Simulation summary

| Formula | Case | Functional | Remark | Stable charge q between the valence and conduction band edges of a-Si3N4 [e] |
|---|---|---|---|---|
| Si dangling bond (backed by three N) with added Cl near the interface of SiO2 on Si3N4 | 6.8 Å deep in a-Si3N4, measured from interface 1 | r2SCAN | one site in one model; shallow levels aren't counted; a lower structure may be missing | 0.00 |